rutile MgF2 in P42/mnm, interstitial Ru by DD-RSH-CAM → distance from the Ru atom to its nearest neighbour, F (charge -2) 2.28 Å